DFT results

[LAK on r²SCAN geometries] underdense amorphous InGaZnO4 of density 5.53 g/cm³, In atom (bonded to 5 O; 3.26 Å from the defect) at an O vacancy holding one H (charge +1; as H on metal; the missing O was bonded to 2 In and 1 Ga; nearest metals In at 2.0 Å, In at 2.2 Å, Ga at 2.9 Å, Ga at 3.1 Å and Zn at 3.2 Å) (remark: such values missed their lab check, which had only other elements; a learned potential made the glass): ¹¹⁵In nuclear quadrupole coupling constant (C_Q) = -71 MHz
[DFT (r2SCAN)] a-In2O3, In atom (bonded to 5 O at 2.08 to 2.44 Å), defect-free, melt-quenched sample 3 (remark: such values missed their lab check, which had only other elements; a learned potential made the glass): ¹¹⁵In nuclear quadrupole coupling constant (C_Q) = -159 MHz, asymmetry parameter η of the electric field gradient tensor = 0.25
[HSE06 on r²SCAN geometries] In-Ga-Zn oxide (amorphous, 2:1:1 metal atomic ratio), In atom (bonded to 6 O; 3.44 Å from the defect) at interstitial H (charge +1; as a hydroxyl; nearest metals In at 2.4 Å, In at 2.5 Å, Ga at 2.6 Å, In at 2.8 Å and In at 3.0 Å) (remark: such values missed their lab check, which had only other elements; a learned potential made the glass): ¹¹⁵In nuclear quadrupole coupling constant (C_Q) = 334 MHz